Simulation summary

Calculations on CH4N2Se (space group Pmc21) (on the lattice of CH4N2S) with HSE06+D3 (remark: doubtful: a control may not isolate what it is meant to, or may not be quite as described) yield a calculated energy gap of 4.0 eV.